| crystal | system | theory | remark | log10 of the site-normalized net reaction rate in s⁻¹ at 150 °C, with competing channels neglected | log10 of the site-normalized net reaction rate in s⁻¹ at 250 °C, with competing channels neglected | log10 of the site-normalized net reaction rate in s⁻¹ at 350 °C, with competing channels neglected | log10 of the site-normalized net reaction rate in s⁻¹ at 450 °C, with competing channels neglected |
|---|---|---|---|---|---|---|---|
| amorphous HfO2 with 6.7 F per nm² | reaction MoO2Cl2 → MoO2Cl* + Cl*, 1.19 nm² cell, gas at 10 Pa | transition-state theory on optB88-vdW//r2SCAN+rVV10 | r2SCAN+rVV10 missed its lab check on sticking probabilities; includes a rearrangement of the surface; one patch of a glass that a learned potential made; the product can fall back, so it assumes a further step that takes 1 s; the slab has a lower form; with estimated vibrations | -2.3 | -1.7 | -2.9 | -4.3 |